Relaxed structures from a DFT study of the step N-H* + SiHCl3 → N-SiHCl2* + HCl on β-Si3N4(0001) with 6.0 NH2 and 6.0 NH per nm²

They can include metastable forms, forms that only their symmetry keeps from distorting, and reference structures, such as a clean host or a free molecule. Many lattices were held, and may come from another functional. Learned potentials proposed many of the starting structures, and made any amorphous part.

A slab (2 Cl, 45 H, 69 N and 46 Si atoms), relaxed in r2SCAN+rVV10 with the first 60 atoms held:
162
Lattice="13.1581 0 0 -6.5791 11.3953 0 0 0 21" pbc="T T F"
H 10.907 0.976 4.75
H 6.859 1.361 4.75
H 1.971 1.461 4.75
H 4.328 4.775 4.75
H 0.28 5.159 4.75
H 8.55 5.26 4.75
H -2.251 8.573 4.75
H 6.859 8.958 4.75
H 1.971 9.058 4.75
H 4.546 1.866 5.11
H -0.657 2.727 5.11
H 9.269 3.005 5.109
H -2.033 5.664 5.11
H 5.922 6.525 5.11
H 2.689 6.803 5.109
H 4.546 9.463 5.11
H -0.657 10.323 5.11
H -3.89 10.602 5.109
N 8.772 0 5.947
Si 10.487 0.212 5.947
Si 7.731 1.379 5.947
Si 1.52 2.207 5.947
N -0.203 2.392 5.947
N 4.609 2.426 5.947
N 8.752 2.779 5.947
N 2.193 3.798 5.947
Si 3.908 4.011 5.947
Si 1.152 5.177 5.947
Si 8.099 6.006 5.947
N -1.97 6.225 5.947
N 6.376 6.191 5.947
N 2.173 6.577 5.947
N -4.386 7.597 5.947
Si -2.672 7.809 5.947
Si 7.731 8.975 5.947
Si 1.52 9.804 5.947
N -0.203 9.989 5.947
N 4.609 10.023 5.947
N -4.406 10.375 5.947
N 4.386 0 7.399
N 10.985 1.02 7.399
N 1.97 1.372 7.399
N 6.783 1.406 7.399
Si 5.059 1.591 7.399
Si -1.152 2.42 7.399
Si 9.251 3.586 7.399
N -2.193 3.799 7.399
N 4.406 4.818 7.399
N 0.203 5.205 7.399
N 8.549 5.171 7.399
Si -1.52 5.389 7.399
Si 5.427 6.218 7.399
Si 2.672 7.384 7.399
N 4.386 7.597 7.399
N -2.173 8.617 7.399
N 1.97 8.969 7.399
N 6.782 9.003 7.399
Si 5.059 9.188 7.399
Si -1.152 10.017 7.399
Si -3.908 11.183 7.399
N -0.22 2.391 8.844
N 4.619 2.414 8.844
N 8.761 2.792 8.844
N -1.961 6.212 8.843
N 6.361 6.189 8.843
N 2.183 6.59 8.844
Si 1.504 9.804 8.85
N -0.22 9.989 8.843
N 4.616 10.009 8.846
N -4.4 10.39 8.843
Si 10.493 0.201 8.853
Si 7.738 1.391 8.853
Si 1.505 2.208 8.852
N 2.193 3.799 8.88
Si 3.914 3.998 8.851
Si 1.159 5.189 8.851
Si 8.086 6.007 8.851
N -4.386 7.597 8.879
Si -2.665 7.797 8.851
Si 7.739 8.987 8.851
N 2.192 11.393 8.886
N 10.987 1.002 10.308
N 1.95 1.378 10.305
N 6.796 1.421 10.307
Si 5.076 1.588 10.305
Si -1.164 2.408 10.307
Si 9.248 3.603 10.306
N 4.411 4.802 10.304
N 0.217 5.225 10.306
N 8.533 5.175 10.304
Si -1.504 5.387 10.306
Si 5.421 6.204 10.305
Si 2.674 7.398 10.301
N -2.168 8.601 10.304
N 1.946 8.967 10.308
N 6.797 9.016 10.305
Si 5.079 9.184 10.305
Si -1.171 10.009 10.3
Si -3.915 11.201 10.305
N 4.382 0.004 10.392
N -2.192 3.799 10.396
N 4.39 7.597 10.399
N -0.157 2.425 11.686
N 4.564 2.451 11.687
N 8.757 2.725 11.685
N 6.425 6.217 11.686
N -2.016 6.254 11.685
N 2.198 6.515 11.694
N -0.164 10.037 11.676
N 4.561 10.053 11.682
N -4.406 10.325 11.686
Si 10.478 0.232 11.777
Si 7.72 1.37 11.774
Si 1.537 2.21 11.77
Si 3.9 4.02 11.766
Si 1.143 5.158 11.769
Si 8.121 6.007 11.769
Si -2.68 7.826 11.77
Si 7.726 8.961 11.77
Si 1.524 9.824 11.753
N 8.771 0.001 11.947
N 2.195 3.799 11.927
N -4.384 7.598 11.929
H 3.001 6.38 12.317
H 4.145 1.817 12.37
H 9.51 2.683 12.373
H -0.499 3.098 12.373
H -2.425 5.621 12.373
H 6.086 6.9 12.365
H 4.253 9.42 12.415
H -3.651 10.285 12.372
H -0.509 10.707 12.364
H 1.873 7.895 12.958
N 10.919 1.133 13.178
N 6.719 1.304 13.175
N 2.1 1.381 13.175
N 4.331 4.939 13.164
N 0.146 5.103 13.175
N 8.683 5.177 13.173
N -2.236 8.728 13.173
N 1.957 8.902 13.157
N 6.728 8.886 13.175
H 1.788 0.43 13.316
H 11.901 1.341 13.3
H 6.05 2.05 13.312
H 8.372 4.226 13.318
H 5.309 5.155 13.305
H -0.513 5.86 13.302
H -1.252 8.914 13.317
H 6.09 9.645 13.365
H 10.512 0.793 14.04
H 7.2 1.07 14.033
H 2.045 1.918 14.03
H 3.884 4.65 14.023
H 0.653 4.924 14.033
H 8.648 5.714 14.029
H -2.673 8.413 14.03
H 7.201 8.592 14.019
Si 2.065 9.364 14.76
H 1.456 10.671 15.051
Cl 4.012 9.519 15.438
Cl 1.164 7.953 15.949

A slab (2 Cl, 45 H, 69 N and 46 Si atoms), relaxed in rev-vdW-DF2 with the first 60 atoms held:
162
Lattice="13.1581 0 0 -6.5791 11.3953 0 0 0 21" pbc="T T F"
H 10.907 0.976 4.75
H 6.859 1.361 4.75
H 1.971 1.461 4.75
H 4.328 4.775 4.75
H 0.28 5.159 4.75
H 8.55 5.26 4.75
H -2.251 8.573 4.75
H 6.859 8.958 4.75
H 1.971 9.058 4.75
H 4.546 1.866 5.11
H -0.657 2.727 5.11
H 9.269 3.005 5.109
H -2.033 5.664 5.11
H 5.922 6.525 5.11
H 2.689 6.803 5.109
H 4.546 9.463 5.11
H -0.657 10.323 5.11
H -3.89 10.602 5.109
N 8.772 0 5.947
Si 10.487 0.212 5.947
Si 7.731 1.379 5.947
Si 1.52 2.207 5.947
N -0.203 2.392 5.947
N 4.609 2.426 5.947
N 8.752 2.779 5.947
N 2.193 3.798 5.947
Si 3.908 4.011 5.947
Si 1.152 5.177 5.947
Si 8.099 6.006 5.947
N -1.97 6.225 5.947
N 6.376 6.191 5.947
N 2.173 6.577 5.947
N -4.386 7.597 5.947
Si -2.672 7.809 5.947
Si 7.731 8.975 5.947
Si 1.52 9.804 5.947
N -0.203 9.989 5.947
N 4.609 10.023 5.947
N -4.406 10.375 5.947
N 4.386 0 7.399
N 10.985 1.02 7.399
N 1.97 1.372 7.399
N 6.783 1.406 7.399
Si 5.059 1.591 7.399
Si -1.152 2.42 7.399
Si 9.251 3.586 7.399
N -2.193 3.799 7.399
N 4.406 4.818 7.399
N 0.203 5.205 7.399
N 8.549 5.171 7.399
Si -1.52 5.389 7.399
Si 5.427 6.218 7.399
Si 2.672 7.384 7.399
N 4.386 7.597 7.399
N -2.173 8.617 7.399
N 1.97 8.969 7.399
N 6.782 9.003 7.399
Si 5.059 9.188 7.399
Si -1.152 10.017 7.399
Si -3.908 11.183 7.399
Si 10.495 0.208 8.869
Si 7.731 1.39 8.869
Si 1.509 2.203 8.868
N -0.22 2.393 8.857
N 4.617 2.413 8.856
N 8.763 2.79 8.857
N 2.193 3.799 8.898
Si 3.917 4.005 8.867
Si 1.152 5.188 8.868
Si 8.091 6.001 8.868
N -1.962 6.211 8.856
N 6.362 6.192 8.855
N 2.184 6.589 8.857
N -4.386 7.597 8.897
Si -2.662 7.804 8.868
Si 7.732 8.986 8.867
Si 1.508 9.798 8.867
N -0.219 9.991 8.855
N 4.614 10.009 8.857
N -4.398 10.389 8.856
N 2.192 11.393 8.905
N 10.995 0.999 10.338
N 1.945 1.374 10.335
N 6.795 1.428 10.337
Si 5.069 1.594 10.331
Si -1.154 2.411 10.333
Si 9.246 3.593 10.332
N 4.417 4.799 10.334
N 0.216 5.232 10.337
N 8.527 5.171 10.334
Si -1.511 5.394 10.333
Si 5.43 6.207 10.331
Si 2.672 7.388 10.328
N -2.162 8.599 10.334
N 1.94 8.963 10.339
N 6.796 9.023 10.335
Si 5.072 9.191 10.33
Si -1.161 10.012 10.326
Si -3.918 11.191 10.331
N 4.382 0.004 10.413
N -2.192 3.8 10.418
N 4.39 7.597 10.421
N -0.162 2.431 11.735
N 4.563 2.443 11.736
N 8.764 2.728 11.736
N -2.017 6.247 11.734
N 6.419 6.221 11.735
N 2.206 6.517 11.745
N -0.17 10.043 11.726
N 4.556 10.046 11.73
N -4.4 10.328 11.736
Si 10.483 0.238 11.822
Si 7.713 1.374 11.82
Si 1.539 2.202 11.813
Si 3.906 4.025 11.81
Si 1.136 5.16 11.814
Si 8.122 6 11.813
Si -2.675 7.832 11.814
Si 7.717 8.964 11.814
Si 1.526 9.818 11.798
N 8.771 0.003 11.998
N 2.196 3.799 11.974
N -4.385 7.599 11.977
H 4.114 1.803 12.41
H 9.539 2.663 12.414
H -0.493 3.138 12.411
H -2.46 5.606 12.412
H 3.027 6.361 12.359
H 6.09 6.936 12.404
H 4.204 9.398 12.444
H -3.622 10.263 12.411
H -0.506 10.747 12.401
H 1.908 7.872 12.995
N 10.919 1.158 13.229
N 6.699 1.29 13.227
N 2.122 1.372 13.226
N 4.328 4.963 13.214
N 0.127 5.088 13.227
N 8.705 5.169 13.225
N -2.24 8.753 13.224
N 1.975 8.889 13.208
N 6.707 8.869 13.225
H 11.908 1.388 13.335
H -0.552 5.842 13.345
H 1.82 0.407 13.362
H 6.015 2.034 13.362
H 8.406 4.204 13.365
H 5.312 5.195 13.351
H -1.249 8.959 13.358
H 6.049 9.624 13.413
H 10.533 0.79 14.1
H 7.191 1.063 14.092
H 2.05 1.914 14.088
H 3.883 4.661 14.081
H 0.646 4.928 14.093
H 8.653 5.711 14.088
H -2.667 8.419 14.089
H 7.197 8.59 14.077
Si 2.035 9.35 14.826
H 1.357 10.636 15.122
Cl 3.977 9.588 15.546
Cl 1.178 7.874 16

A slab (2 Cl, 45 H, 69 N and 46 Si atoms), relaxed in PBEsol with the first 60 atoms held:
162
Lattice="13.1581 0 0 -6.5791 11.3953 0 0 0 21" pbc="T T F"
H 10.907 0.976 4.75
H 6.859 1.361 4.75
H 1.971 1.461 4.75
H 4.328 4.775 4.75
H 0.28 5.159 4.75
H 8.55 5.26 4.75
H -2.251 8.573 4.75
H 6.859 8.958 4.75
H 1.971 9.058 4.75
H 4.546 1.866 5.11
H -0.657 2.727 5.11
H 9.269 3.005 5.109
H -2.033 5.664 5.11
H 5.922 6.525 5.11
H 2.689 6.803 5.109
H 4.546 9.463 5.11
H -0.657 10.323 5.11
H -3.89 10.602 5.109
N 8.772 0 5.947
Si 10.487 0.212 5.947
Si 7.731 1.379 5.947
Si 1.52 2.207 5.947
N -0.203 2.392 5.947
N 4.609 2.426 5.947
N 8.752 2.779 5.947
N 2.193 3.798 5.947
Si 3.908 4.011 5.947
Si 1.152 5.177 5.947
Si 8.099 6.006 5.947
N -1.97 6.225 5.947
N 6.376 6.191 5.947
N 2.173 6.577 5.947
N -4.386 7.597 5.947
Si -2.672 7.809 5.947
Si 7.731 8.975 5.947
Si 1.52 9.804 5.947
N -0.203 9.989 5.947
N 4.609 10.023 5.947
N -4.406 10.375 5.947
N 4.386 0 7.399
N 10.985 1.02 7.399
N 1.97 1.372 7.399
N 6.783 1.406 7.399
Si 5.059 1.591 7.399
Si -1.152 2.42 7.399
Si 9.251 3.586 7.399
N -2.193 3.799 7.399
N 4.406 4.818 7.399
N 0.203 5.205 7.399
N 8.549 5.171 7.399
Si -1.52 5.389 7.399
Si 5.427 6.218 7.399
Si 2.672 7.384 7.399
N 4.386 7.597 7.399
N -2.173 8.617 7.399
N 1.97 8.969 7.399
N 6.782 9.003 7.399
Si 5.059 9.188 7.399
Si -1.152 10.017 7.399
Si -3.908 11.183 7.399
N -1.967 6.213 8.85
N 6.364 6.195 8.849
N -0.216 9.993 8.85
Si 10.494 0.209 8.863
Si 7.731 1.389 8.863
Si 1.511 2.203 8.861
N -0.216 2.397 8.851
N 4.613 2.415 8.85
N 8.763 2.786 8.851
N 2.192 3.799 8.898
Si 3.915 4.006 8.86
Si 1.151 5.186 8.862
Si 8.092 6.001 8.862
N 2.185 6.584 8.851
N -4.386 7.597 8.898
Si -2.663 7.804 8.861
Si 7.733 8.985 8.861
Si 1.51 9.799 8.861
N 4.61 10.011 8.85
N -4.397 10.385 8.85
N 2.192 11.394 8.905
N 11.004 1.002 10.324
N 1.943 1.367 10.321
N 6.789 1.433 10.323
Si 5.062 1.595 10.323
Si -1.15 2.418 10.324
Si 9.248 3.586 10.324
N 4.425 4.804 10.319
N 0.21 5.24 10.323
N 8.524 5.161 10.32
Si -1.518 5.395 10.324
Si 5.433 6.213 10.322
Si 2.675 7.383 10.319
N -2.154 8.601 10.32
N 1.94 8.955 10.325
N 6.789 9.03 10.32
Si 5.065 9.191 10.319
Si -1.157 10.017 10.318
Si -3.915 11.186 10.323
N 4.382 0.003 10.407
N -2.192 3.8 10.41
N 4.39 7.597 10.411
N 4.544 2.44 11.726
N -0.155 2.454 11.723
N 8.778 2.71 11.725
N -2.042 6.241 11.723
N 6.423 6.242 11.724
N 2.213 6.516 11.74
N 4.538 10.041 11.716
N -0.164 10.058 11.716
N -4.388 10.314 11.726
Si 10.479 0.24 11.797
Si 7.714 1.364 11.796
Si 1.544 2.211 11.789
Si 3.902 4.03 11.787
Si 1.137 5.161 11.793
Si 8.124 6.003 11.789
Si -2.683 7.834 11.79
Si 7.716 8.96 11.791
Si 1.53 9.814 11.778
N 2.196 3.806 11.958
N -4.388 7.599 11.963
N 2.192 11.393 11.983
H 3.053 6.305 12.324
H -0.45 10.833 12.348
H 4.015 1.808 12.36
H 9.586 2.572 12.365
H -0.441 3.224 12.36
H -2.57 5.608 12.357
H 6.139 7.019 12.353
H 4.099 9.395 12.389
H -3.576 10.174 12.361
H 1.968 7.85 12.919
H 1.914 0.356 13.2
N 10.926 1.194 13.166
N 6.667 1.269 13.167
N 2.152 1.352 13.163
H 11.906 1.497 13.171
H 5.925 1.972 13.22
H 8.498 4.146 13.204
N 4.338 5 13.152
N 0.09 5.081 13.165
N 8.731 5.143 13.162
H 5.318 5.296 13.195
H -0.659 5.782 13.174
N -2.238 8.792 13.16
N 2.003 8.872 13.165
N 6.674 8.857 13.17
H -1.256 9.086 13.19
H 5.961 9.583 13.274
H 10.64 0.803 14.066
H 7.124 1.099 14.064
H 2.027 1.819 14.062
H 3.97 4.698 14.054
H 0.562 5.016 14.068
H 8.627 5.611 14.062
H -2.569 8.45 14.063
H 7.143 8.656 14.054
Si 2.002 9.339 14.781
H 1.142 10.516 15.082
Cl 3.88 9.861 15.498
Cl 1.378 7.774 15.968
